C10H9BrO5 (space group P-1, triclinic) by r2SCAN+rVV10 => conduction-band density-of-states effective mass 3.5 m₀, 300 K effective density of conduction-band states N_C 1.7e+20 cm⁻³, energy difference between the first and second conduction bands 0.23 eV, hole mass 7.2 m₀, DOS effective mass m*_DOS (holes) 6.0 m₀, effective density of states in the valence band at 300 K 3.7e+20 cm⁻³
cubic Na2WO4 by r2SCAN + SOC => spin splitting ΔE_VB 0.00 meV, spin-splitting parameter α of the valence band 0.00 eV Å, conduction-band spin splitting 0.00 meV, conduction-band spin-splitting coefficient α 0.00 eV Å